Simulation summary

compound  space group  system  functional  remark  density of states N(E) averaged over approximately E_F ± 0.4 eV [states/eV per atom]
Zr2PtGa2  P4/mbm  neutral H interstitial, 30-atom cell  MS1  -  0.347
TiNbCN  P-6m2  -  r2SCAN meta-GGA  -  0.468
Hf4Ni4BiSb3  Fmm2  -  r2SCAN+D3(BJ)  doubtful: the average over energy may be far from the value at the Fermi level itself, and can even change the other way  0.542
Cs2NbBr2I4  I4/mmm  -  HSE06 hybrid DFT  -  0.330